DFT results

CrTe$_{7}$O$_{16}$ in P1; r2SCAN; theoretical density: 5.75 g/cm^3; energy relative to the most stable decomposition products: 36 meV/atom; cohesion energy: 3.88 eV atom⁻¹
ZnZr$_{6}$Sb in Fm$\bar{3}$m; r2SCAN+rVV10; incompressibility: 107 GPa